a single Ag adatom on θ-TaN(0001), with a full layer of NH in the places of the next N (unreacted with the surface) was studied in r2SCAN+rVV10 (remark: this method missed its lab check; the program warned about an electronic state; the slab's magnetism may be an artefact; an idealized termination), where its Eb = E_slab + E_atom − E_slab+atom equals 0.62 eV.
Within r2SCAN+rVV10, the Pt adatom on single-layer 1T-PtSe2 (unreacted on the surface) (remark: this method missed its lab check; rests on an intact structure that is metastable against reacting with the surface) is found to have an Eb = E_slab + E_atom − E_slab+atom of 3.13 eV.
Within rev-vdW-DF2, an isolated Ag atom on bare Ge(100) with tilted surface dimers in p(2×2) order (unreacted on the surface) (remark: the same calculation in r2SCAN+rVV10 missed its lab check; may include a change of the surface itself) is found to have an Eb = E_slab + E_atom − E_slab+atom of 2.12 eV.